compound; system; method; remark; result
surface reaction Mo(PF3)6_ads → Mo(PF3)5_ads + PF3_ads on tetragonal MoSi2(112), Si termination; -; RPBE//rev-vdW-DF2; this method puts whole depositions too far uphill; ΔE_rxn (species adsorbed separately) 0.88 eV
cyclo[C(CHCH3)CHCHCHCHCH]_ad + O_ad → cyclo[C(CHCH2)CHCHCHCHCH]_ad + OH_ad on the (111) surface of Mo; -; RPBE//rev-vdW-DF2; not checked against measurements; ΔE_rxn (species adsorbed separately) 0.26 eV
bare TiN(100); "reaction MoO2Cl2 → MoO2Cl* + Cl* at a full inhibitor layer of HCOOH (bound by HCOOH → CHO2* + ½ H2; 5.6 per nm²), less one molecule per cell,, 1.78 nm² cell"; rev-vdW-DF2//r²SCAN+rVV10; not checked against measurements; ΔE, separated reactants → adsorbed products -1.68 eV
B–O bond cleavage in adsorbed BO, leaving B* and O*, on tetragonal WSi2(112) with Si termination; -; rev-vdW-DF2; "not checked against measurements; an adsorbed atom has sunk below the surface; the surface itself rearranges"; ΔE_rxn (species adsorbed separately) 0.31 eV
the reaction Ru(CH3C(CH2)CHC(CH2)CH2)(EtCp)* → Ru(EtCp)* + CH3C(CH2)CHC(CH2)CH2* on Ru(10-15); -; optB88-vdW//rev-vdW-DF2; this method puts whole depositions too far uphill; ΔE_rxn (species adsorbed separately) -1.03 eV
the reaction WO(CH3)Cl3* → WOCl3* + CH3* on W(110); -; rev-vdW-DF2; this method puts whole depositions too far uphill; ΔE_rxn (species adsorbed separately) -1.11 eV
a-Si3N4 with 4.3 NH2/nm² and 4.3 NH/nm²; "reaction N-H* + Hf(NMe2)4 → N-Hf(NMe2)3* + HNMe2 (Hf(NMe2)4 = tetrakis(dimethylamido)hafnium) at a full inhibitor layer of butanoic acid (bound by nPrCOOH + NH2* → C4H7O2* + NH3; 4.3 per nm²), less one molecule per cell,, lateral cell area: 1.16 nm²"; optB88-vdW//r²SCAN+rVV10; "not checked against measurements; its edge-sharing tetrahedra may be unusually reactive; one patch of a glass that a learned potential made; the slab has a lower form"; ΔE, separated reactants → adsorbed products 1.01 eV
reaction hfac* → CHC(CF3)O* + CF3CO* on Rh(211); hfac: hexafluoroacetylacetonate; optB88-vdW//rev-vdW-DF2; not checked against measurements; ΔE_rxn (species adsorbed separately) 0.09 eV
the reaction COOH* → CO2* + H* on Ni/Si-terminated NiSi(111); -; optB88-vdW//rev-vdW-DF2; not checked against measurements; ΔE_rxn (species adsorbed separately) -0.64 eV
clean (111) surface of copper; "reaction [C4H9S]* + AlCl3 → Cl* + [C4H9S]AlCl2* at a full inhibitor layer of butanethiol (bound by BuSH → C4H9S* + ½ H2; 6.1 per nm²), less one molecule per cell,, lateral cell area: 1.48 nm²"; rev-vdW-DF2//r²SCAN+rVV10; not checked against measurements; "ΔE, separated reactants → adsorbed products -0.81 eV; reaction energy from the separated reactants to the separated products 0.95 eV"
methylated amorphous SiO2 (a model of SiOCH), with 2.8 Si-CH3 and 1.4 OH per nm², carrying the product of O-H* + Ru(dmbd)(CO)3 → O-Ru(CO)3(dmbd·H)*; reaction Ru(CO)3(dmbd·H)* + H2 → RuH(CO)3* + dmbd·H2, lateral cell area: 1.45 nm²; HSE06-D3(BJ)//r²SCAN+rVV10; "not checked against measurements; one patch of a glass that a learned potential made; the slab may have a lower form"; "ΔE, separated reactants → adsorbed products -0.09 eV; reaction energy from the separated reactants to the separated products 0.66 eV; desorption energy of the gaseous by-product 0.74 eV"
reaction NHNH* → 2 NH* on N-terminated ε-TaN(10-11); -; rev-vdW-DF2; not checked against measurements; ΔE_rxn (species adsorbed separately) -1.96 eV
amorphous SiBCN with 8% H (modelled as Si28B24N54C8H10); reaction Si-C + HF → Si-F + H-C of one molecule with one Si-C bond, at one 1.82 Å bond picked for a low transition state, with the attacked Si bonded to 3 N and 1 C, and the leaving C to 1 B and 2 Si at angles of 106° and 133° to the bond; r²SCAN+rVV10; "this method missed its lab check on reaction energies; the glass is a bond-switching model; other bonds change too; this glass's gap and easiest reactions may be those of defects; the attacked bond doesn't fully break; counted from a lower form of the glass"; ΔE_rxn (vs. free molecule + empty glass, negative = favourable) -1.55 eV
the reaction TaCl* + H* → Ta* + HCl* on Si-terminated TaSi2(10-12); -; rev-vdW-DF2; this method puts whole depositions too far uphill; ΔE_rxn (species adsorbed separately) 2.71 eV
a-HfO2 (6.7 OH/nm²); reaction OH* + benzotriazole → C6H4N3* + H2O, lateral cell area: 1.19 nm²; ωB97M-V//r²SCAN+rVV10; "not checked against measurements; one patch of a glass that a learned potential made"; overall energy change from isolated reactants to isolated products (with annealing of the surface) -0.30 eV
dissociation of adsorbed AlHI2 into adsorbed AlI2 and H on the Al/Rh-terminated RhAl(110) surface; -; RPBE//rev-vdW-DF2; "this method puts whole depositions too far uphill; a bond is so stretched that an adsorbate may be little more than its pieces; a pose with a barely broken bond is lower"; ΔE_rxn (species adsorbed separately) -0.36 eV
the reaction SiH3SiH2SiH2* → SiH3SiH2* + SiH2* on Si-terminated C49-TiSi2(021) (axes a < c < b); -; rev-vdW-DF2; not checked against measurements; ΔE_rxn (species adsorbed separately) -0.45 eV
SiBr3N(CH3)2* dissociation to SiBr2N(CH3)2* + Br* over Si-terminated TiSi(210) (lattice constants b < c < a); -; optB88-vdW//rev-vdW-DF2; not checked against measurements; ΔE_rxn (species adsorbed separately) -1.64 eV
bond cleavage in MoOBr4* yielding MoBr4* and O* on the Mo/N-terminated (001) facet of β-phase Mo2N; -; r²SCAN+rVV10//rev-vdW-DF2; "this method puts whole depositions too far uphill; may include the slab's own magnetism"; ΔE_rxn (species adsorbed separately) -0.69 eV
bare MgO(100); etch step Br2(g) → Br (on 1 Mg) + Br (on 1 O) (Br2 breaking its Br-Br bond), 1.41 nm² cell; rev-vdW-DF2//r²SCAN+rVV10; "not checked against measurements; the product is barely a minimum"; product energy relative to the separated reactants 0.33 eV
dissociation of adsorbed AlH3Cl into adsorbed AlH3 and Cl on the Al/Co-terminated CoAl(110) surface; -; r²SCAN+rVV10//rev-vdW-DF2; "this method puts whole depositions too far uphill; the slab's lower magnetic state isn't used"; ΔE_rxn (species adsorbed separately) -0.32 eV
H-passivated Si(001)-(2×1); reaction SiH2(g) + H* → SiH3* (insertion in a surface bond) at a surface Si atom, 2.36 nm² slab cell; rev-vdW-DF2//r²SCAN+rVV10; "not checked against measurements; a structure isn't fully relaxed"; reaction energy from separated reactants to product -2.75 eV
reaction Ti(N(CH3)2)2(C2H5)Cl* → Ti(N(CH3)2)2Cl* + C2H5* on Al-terminated Al3Ti(110); -; r²SCAN+rVV10//rev-vdW-DF2; this method puts whole depositions too far uphill; ΔE_rxn (species adsorbed separately) -0.11 eV
the reaction cyclo[C(CH2CH3)CH2CH2CH2CH]* → cyclo[C(CH2CH3)CH2CH2CHCH]* + H* on Ir(211); -; rev-vdW-DF2; not checked against measurements; ΔE_rxn (species adsorbed separately) -0.65 eV
reaction Ru(Me-amd)2(CO)2* → Ru(Me-amd)2(CO)* + CO* on Ru/Si-terminated CsCl-type RuSi(110); Me-amd: N,N'-dimethylacetamidinate; RPBE//rev-vdW-DF2; this method puts whole depositions too far uphill; ΔE_rxn (species adsorbed separately) -0.98 eV